Computed values

## ScHf3N4 (Pm-3m), neutral Hf vacancy, 32-atom cell
PBEsol results
density of states within about 0.4 eV of the Fermi level: 0.227 states/eV per atom

## Sr2Pd3ZnSi4 (P-4m2, no. 115)
M11-L results
density of states within about 0.4 eV of the Fermi level: 0.417 states/eV per atom

## 6R-TaSe2 (R3m), P substituting for Se (site 4 of 4), 25% P
HSE06+D3(BJ) results
density of states within about 0.4 eV of the Fermi level: 0.322 states/eV per atom

## Mg2LaAs2 (P-3m1), K substituting for La, 1 in 9
r²SCAN results
density of states within about 0.4 eV of the Fermi level: 0.305 states/eV per atom

## Ba2YbReO6 (Fm-3m)
v2-sregTM results
density of states within about 0.4 eV of the Fermi level: 0.523 states/eV per atom

## Mg2Al3B10 (P6/mmm)
PBEsol results
density of states within about 0.4 eV of the Fermi level: 0.103 states/eV per atom
shear modulus (Hill average): 120.2 GPa
Young's modulus (Hill average): 294.8 GPa
elastic constant C11: 559.4 GPa
elastic constant C12: 88.21 GPa
elastic constant C13: -12.13 GPa

## PdNb2S6 (C2/m, no. 12), titanium incorporated on the niobium sublattice, 1 out of 6
LDA results
density of states within about 0.4 eV of the Fermi level: 0.221 states/eV per atom

## Ca2Cu4ZnSi3 (P-4m2, no. 115), neutral copper-on-silicon antisite defect (4-fold site), 30-atom simulation cell
LDA results
density of states within about 0.4 eV of the Fermi level: 0.421 states/eV per atom

## LaAg3Al2 (P6/mmm, no. 191), gold incorporated on the silver sublattice, Au doping level: 5.56%
HSE06 results
density of states within about 0.4 eV of the Fermi level: 0.453 states/eV per atom

## As8Te3 (C2/m, no. 12), neutral arsenic vacancy (site 4 of 4), 33-atom simulation cell
HSE03 results
remark: doubtful: the average over energy may be far from the value at the Fermi level itself, and can even change the other way
density of states within about 0.4 eV of the Fermi level: 0.245 states/eV per atom

## Y4P3Sb (Cmmm)
HSE06 results
density of states within about 0.4 eV of the Fermi level: 0.075 states/eV per atom

## Ta3WC3 (R3m, no. 160)
r²SCAN results
density of states within about 0.4 eV of the Fermi level: 0.385 states/eV per atom

## InAl2P2Sb (P3m1)
r²SCAN results
remark: doubtful: the average over energy may be far from the value at the Fermi level itself, and can even change the other way
density of states within about 0.4 eV of the Fermi level: 0.095 states/eV per atom

## SrPtGa (P-6m2, no. 187)
PBEsol results
density of states within about 0.4 eV of the Fermi level: 0.612 states/eV per atom

## Zr2AlC (R-3m, no. 166), neutral zirconium vacancy, 28-atom simulation cell
PBEsol results
density of states within about 0.4 eV of the Fermi level: 0.517 states/eV per atom

## PtAuCu6 (P4/mmm, no. 123)
r2SCAN+rVV10 results
density of states within about 0.4 eV of the Fermi level: 0.260 states/eV per atom

## La2Rh4ZnGa3 (P-4m2, no. 115), nickel incorporated on the zinc sublattice, 1 out of 4
PBEsol results
density of states within about 0.4 eV of the Fermi level: 0.554 states/eV per atom

## TaWSe2Te2 (P3m1, no. 156), neutral tantalum vacancy (next to 6 Se), 36-atom simulation cell
r2SCAN+rVV10 results
remark: doubtful: the cells may differ in a second way, such as a distortion that only some of them made, so their differences needn't come from the stated change
density of states within about 0.4 eV of the Fermi level: 0.376 states/eV per atom

## Ba2ScPd4Sb3 (P-4m2, no. 115)
AM05 results
density of states within about 0.4 eV of the Fermi level: 0.580 states/eV per atom

## Nb6WIr (Amm2, no. 38)
vdW-DF-cx results
density of states within about 0.4 eV of the Fermi level: 0.708 states/eV per atom

## SrPtAl6 (P4/mmm, no. 123)
r2SCAN+SOC results
density of states within about 0.4 eV of the Fermi level: 0.275 states/eV per atom

## ScCu2Si (Cmcm)
r²SCAN results
density of states within about 0.4 eV of the Fermi level: 0.414 states/eV per atom

## YFeIn5 (P4/mmm, no. 123), neutral yttrium-on-indium antisite defect (12-fold site), 28-atom simulation cell
HSE06 results
density of states within about 0.4 eV of the Fermi level: 0.348 states/eV per atom
net spin moment of the cell: 0.000 μB
largest spin moment on one atom: 2.964 μB

## Zr10In3Bi3 (P-62m), neutral N interstitial, 32-atom cell
HSE06 results
density of states within about 0.4 eV of the Fermi level: 0.501 states/eV per atom

## PtAu3In2 (C2/m, no. 12)
HSE06 results
density of states within about 0.4 eV of the Fermi level: 0.278 states/eV per atom

## Sr5Au2Ga (Fmmm, no. 69), cadmium incorporated on the gallium sublattice, 1 out of 4
r²SCAN results
density of states within about 0.4 eV of the Fermi level: 0.728 states/eV per atom

## CaMg2Pt9 (R-3m, no. 166), neutral platinum vacancy (6-fold site), 36-atom simulation cell
r²SCAN results
density of states within about 0.4 eV of the Fermi level: 0.615 states/eV per atom

## Ni5Sn (R32), neutral Ni vacancy (next to 9 Ni and 3 Sn), 24-atom cell
HSE06 results
remark: doubtful: the cells may be in different spin or electronic states, so their differences needn't come from the stated change
density of states within about 0.4 eV of the Fermi level: 0.294 states/eV per atom
spin polarisation near the Fermi level: -13.70 %
net spin moment of the cell: 12.37 μB
largest spin moment on one atom: 0.927 μB

## WCo2Ni (I-4m2), neutral Co-on-W antisite, 36-atom cell
r²SCAN results
density of states within about 0.4 eV of the Fermi level: 0.691 states/eV per atom
spin polarisation near the Fermi level: -16.07 %
net spin moment of the cell: 24.45 μB
largest spin moment on one atom: 2.174 μB

## Y4Ag3Zn (P4/mmm, no. 123), gallium incorporated on the zinc sublattice, 1 out of 4
HSE06 results
density of states within about 0.4 eV of the Fermi level: 0.577 states/eV per atom

## HfWSi2C4 (P3m1, no. 156), indium incorporated on the silicon sublattice (site 1 of 2), 1 out of 8
HSE06 results
density of states within about 0.4 eV of the Fermi level: 0.255 states/eV per atom

## Sr2PbGe2 (Cmmm, no. 65), neutral lead vacancy, 30-atom simulation cell
PBEsol results
density of states within about 0.4 eV of the Fermi level: 0.441 states/eV per atom